DFT results

r²SCAN on HSE06 geometries predicts that Lu_Hf-Sc_Hf in baddeleyite-type hafnium oxide (charge -1, spin 1/2, about C1 symmetry) (remark: this charge is never the stable one) has a net unpaired spin on all hafnium atoms combined of -0.02 electrons, a net unpaired spin on all lutetium atoms combined of 0.01 electrons, a net unpaired spin on all oxygen atoms combined of 1.03 electrons and a net unpaired spin on all scandium atoms combined of -0.01 electrons.

DFT (PBEsol) predicts that 1L-Ga2O3 (α-In2Se3 type) (in a form that is polar, but stacked as AbBaC, on its own relaxed lattice) (remark: not checked against measurements) has an energy relative to the polar phase of 3.63 meV per 5-atom cell.